Calculated properties

Compound  Space group  Theory  Remark  Result
Cd2ZnSe3  P3m1  PET-OMAD-S (machine-learned potential)  -  isotropic shear modulus μ (Hill approximation) 18.17 GPa; E_Hill 49.00 GPa; elastic modulus C11 80.37 GPa; elastic modulus C12 40.01 GPa; elastic modulus C13 37.25 GPa; elastic modulus C33 94.64 GPa
Ga2B3N4As  Imm2  MACE-MPA-0 (machine-learned potential)  doubtful: it relaxed to a cell whose proportions differ from the given one's by over 8%  isotropic shear modulus μ (Hill approximation) 108.7 GPa; E_Hill 276.5 GPa; Poisson's ratio ν_H in the Hill approximation 0.273; theoretical Vickers hardness (H_v, empirical model) 16.41 GPa; polycrystalline P-wave velocity 8.095 km s⁻¹; polycrystalline shear wave velocity 4.527 km s⁻¹
C15 ScCo2  -  PET-OMat-S (machine-learned potential)  -  isotropic shear modulus μ (Hill approximation) 48.86 GPa; E_Hill 128.8 GPa; elastic modulus C11 165.3 GPa; elastic modulus C12 94.43 GPa; elastic modulus C44 60.56 GPa; Poisson's ratio ν_H in the Hill approximation 0.318
L10 NiFe  -  EAM (force field)  -  isotropic shear modulus μ (Hill approximation) 52.95 GPa; E_Hill 140.9 GPa; elastic modulus C11 258.1 GPa; elastic modulus C12 34.39 GPa; elastic modulus C13 123.1 GPa; elastic modulus C33 171.1 GPa